- F-covered AlN(0001) (3 F per 4 topmost Al), surface Al atom (bonded to 3 N; 2.0 Å below the adsorbate-free surface's top heavy atom) beside intact adsorbed SiH2Cl2, at a coverage of 1.00/nm²: HSE06 ΔSCF on r²SCAN+rVV10 geometries (remark: its lab check passed, but had no case like this; the slab has an unscreened polarization field; the slab's own field lowers the top's lines by roughly 0.55 eV against the substrate's; at best metastable, as a reacted form is lower; a bond of the surface opens) EB(Al 2p3/2) − EB(substrate Al 2p3/2) 0.75 eV
- bare, unpassivated amorphous Al2O3, surface Al atom (bonded to 5 O; 2.4 Å below the adsorbate-free surface's top heavy atom) beside intact adsorbed ZrCl4, at a coverage of 0.90/nm²: r²SCAN ΔSCF on r²SCAN+rVV10 geometries (remark: its lab check passed, but had no case like this; one small patch, and a learned potential made the glass; at best metastable, as a reacted form is lower) EB(Al 2p3/2) − EB(substrate Al 2p3/2) 0.28 eV, initial-state contribution to the substrate-referenced aluminum 2p3/2 binding-energy shift 0.19 eV, screening component of the substrate-referenced aluminum 2p3/2 binding-energy shift 0.09 eV
- bare monoclinic HfO2(001), Al atom (in C4H10AlO; bonded to O and C, and to 2 O of the surface) of reacted AlMe2(OiPr) (split into C4H10AlO (on Hf and O) and CH3 (on Hf)), coverage 0.95 per nm²: PBEsol ΔSCF on r²SCAN+rVV10 geometries (remark: not checked against measurements; the surface is metastable, as it has a lower form; other products may be lower) Al 2p3/2 core-level shift relative to Al bonded to O and 2 C in gas-phase AlMe2(OiPr) -0.29 eV
- (111)-oriented TiN with one NH on every N site of the next growth layer, Al atom (in AlCl2; bonded to 2 Cl, and to 2 N of the surface) of the adsorbed product of the step N-H* + AlCl3 → N-AlCl2* + HCl, at a coverage of 1.08/nm²: r²SCAN ΔSCF on r²SCAN+rVV10 geometries (remark: not checked against measurements; an idealized termination; the product may have lower forms) Al 2p3/2 BE shift from Al with 3 bonded Cl neighbors in AlCl3 vapor (WF of the adsorbate-free surface added) -5.88 eV, Al 2p3/2 binding-energy shift excluding final-state relaxation, with the pre-adsorption surface work function added (reference: Al bonded to 3 Cl in gas-phase AlCl3) -3.51 eV, final-state (FS) term of the Al 2p3/2 CLS (ref. Al bound to 3 Cl in AlCl3 gas, adsorbate-free surface WF added) -2.37 eV
- α-cristobalite SiO2(101) with 4.9 single silanols per nm², Al atom (in C4H10AlO3; bonded to 2 C, and to 2 O of the surface) of the adsorbed product of the step O-AlEt2* + O3 → O-AlEt(CH2CH2-OOOH)* (earlier: AlEt3 monomer binds at O-H and loses Et as C2H6), coverage 0.61 per nm²: r²SCAN ΔSCF on r²SCAN+rVV10 geometries (remark: not checked against measurements; the product may have lower forms) shift in Al 2p3/2 binding energy from that of Al bonded to 3 C in triethylaluminium vapour 0.15 eV, initial-state part of the Al 2p3/2 shift (relative to Al bonded to 3 C in gaseous AlEt3) 0.75 eV, final-state (screening) part of the Al 2p3/2 shift (relative to Al bonded to 3 C in gaseous AlEt3) -0.60 eV